According to PBEsol, the (110) surface of TiVMnFe (P4mm) (6.1 Å film) (remark: doubtful) has an average nearest-neighbor distance of 2.396 Å, a distance between the top and bottom atomic planes of the slab of 4.299 Å and a shortest interatomic distance of 2.337 Å.
According to PBE, Ge2SiN4 (Pm) has a lattice constant a of 7.963 Å, a unit-cell edge length b of 3.050 Å and a lattice constant c of 7.972 Å.